Simulation summary

## Sr-Y-In compound Sr$_2$YIn$_3$ in Cmmm
r2SCAN meta-GGA results
energy width ΔE of the hyperbolic window: 0.00 eV
average interband dielectric loss factor ε″ over the 800–2500 nm band: 25